Calculated properties

We ran r2SCAN on r2SCAN+rVV10 geometries on one CO2 molecule in amorphous hydrogenated silicon with 10 at.% hydrogen content (simulated as H12Si108) (at one cell's lowest site, centred 2.8 Å from the nearest atom of the undisturbed glass, closest contact O to Si 2.87 Å) (remark: not checked against measurements; a learned potential made the glass; for the intact gas, which may also react with the glass) and found that its energy of solution from the gas phase (negative if energetically favourable) is 0.93 eV.
We ran rev-vdW-DF2 on r2SCAN+rVV10 geometries on one He atom in non-crystalline ZrO2 (at one cell's lowest site, centred 2.38 Å from the nearest atom of the undisturbed glass, closest contact He to O 2.41 Å) (remark: not checked against measurements; a learned potential made the glass) and found that its energy of solution from the gas phase (negative if energetically favourable) is 0.20 eV.
When an additional copper atom in the amorphous Y2Si2O7 matrix (charge 0, mean over cells' lowest sites) is calculated with DD-PBE0 on r2SCAN geometries (remark: not checked against measurements; a learned potential made the glass), the solution energy with a gas-phase Cu atom as reference is -0.27 eV.
We ran r2SCAN+rVV10 on one H2O molecule in densified amorphous SiO2 (at one cell's lowest site, centred 2.65 Å from the nearest atom of the undisturbed glass, closest contact H to O 1.98 Å) (remark: not checked against measurements; the glass is a bond-switching model) and found that its energy of solution from the gas phase (negative if energetically favourable) is -0.41 eV and its ZPE correction to E_sol is 0.11 eV.
We ran RPBE on rescaled r2SCAN geometries on interstitial F in TiSi2 (space group Fddd) (most stable site, F taken from HF with release of H2) (remark: not checked against measurements) and found that its heat of solution without zero-point correction is 3.05 eV and its energy of solution corrected for zero-point vibrations using r2SCAN frequencies is 2.99 eV.
When interstitial P in Mo (space group Im-3m) (most stable site, P next to 6 Mo, P taken from PH3 with release of H2) is calculated with RPBE on rescaled r2SCAN geometries (remark: not checked against measurements), the heat of solution without zero-point correction is 3.81 eV and the energy of solution corrected for zero-point vibrations using r2SCAN frequencies is 3.66 eV.
When one CO molecule in OSG network (SiCOH) of composition Si27C18O45H54 with 1.5 silicon atoms per CH3 group (at one cell's lowest site, centred 2.51 Å from the nearest atom of the undisturbed glass, closest contact O to H 2.55 Å) is calculated with r2SCAN+rVV10 (remark: not checked against measurements; the glass is a bond-switching model), the energy of solution from the gas phase (negative if energetically favourable) is -0.20 eV and the ZPE correction to E_sol is 0.03 eV.
When W replacing Zr in zirconium nitride (ZrN) (space group Fm-3m, cubic) is calculated with r²SCAN (remark: not checked against measurements), the W impurity formation energy, referenced to bulk W and bulk Zr is 4.07 eV.